Calculated properties

According to DFT (r2SCAN), interstitial oxygen near the interface between amorphous HfO₂ and the underlying amorphous InGaZn₄O₇ (interface 2, depth 0.3 Å (a-HfO₂), coordinated by 1 O at charge +2 and by 1 Hf, 1 In, 1 Zn at charge -2) (remark: one site in one model; includes a wider rearrangement of the stack; the defect moves or rebonds away from this site; not converged with the cell's size; the same calculation in HSE06 missed its lab check) has a defect level (0/-2) above EV of a-InGaZn₄O₇ of 1.08 eV.